AmOCl(101) slab (No. 129), 6.8 Å film
functional: DFT-PBEsol
remark: doubtful
density of electronic states g(E) within roughly 0.2 eV on either side of the Fermi level: 1.227 states/eV per atom
electron spin polarization in an energy window around E_F: 100 %

AgBaSi(11-20) slab (No. 194), 10.9 Å film
functional: r²SCAN+SOC
density of electronic states g(E) within roughly 0.2 eV on either side of the Fermi level: 0.828 states/eV per atom

Al5Ti2(100) slab (No. 12), 11.3 Å film
functional: DFT (r2SCAN)
density of electronic states g(E) within roughly 0.2 eV on either side of the Fermi level: 0.666 states/eV per atom

ordered LaGa0.5Al2.5 (No. 38)
functional: HSEsol+SOC
remark: doubtful
density of electronic states g(E) within roughly 0.2 eV on either side of the Fermi level: 0.244 states/eV per atom

Zn2Ni5As(100) slab (No. 139), 7.2 Å film
functional: DFT-PBEsol
remark: doubtful
density of electronic states g(E) within roughly 0.2 eV on either side of the Fermi level: 0.884 states/eV per atom

In2CuAu6(001) slab (No. 136), 8.0 Å film
functional: optB88-vdW
remark: doubtful
density of electronic states g(E) within roughly 0.2 eV on either side of the Fermi level: 0.438 states/eV per atom

Pt2Th(001) slab (No. 139), 21.5 Å film
functional: SOGGA
density of electronic states g(E) within roughly 0.2 eV on either side of the Fermi level: 0.327 states/eV per atom

L12 Al3Ti(111) slab (No. 221), 9.1 Å film
functional: DFT-PBEsol
density of electronic states g(E) within roughly 0.2 eV on either side of the Fermi level: 0.424 states/eV per atom

BaSi2(10-11) slab (No. 191), 17.3 Å film
functional: r²SCAN+SOC
density of electronic states g(E) within roughly 0.2 eV on either side of the Fermi level: 0.338 states/eV per atom

CaNiAgGe (P4/nmm), (100) surface, 5.9 Å film
functional: hybrid DFT (HSE06)
remark: doubtful
density of electronic states g(E) within roughly 0.2 eV on either side of the Fermi level: 0.198 states/eV per atom

Al4Pt2Rh (No. 166)
functional: hybrid DFT (HSE06)
density of electronic states g(E) within roughly 0.2 eV on either side of the Fermi level: 0.113 states/eV per atom

Zn4Ba3Ge2(110) slab (No. 12), 12.4 Å film
functional: HISS
density of electronic states g(E) within roughly 0.2 eV on either side of the Fermi level: 0.431 states/eV per atom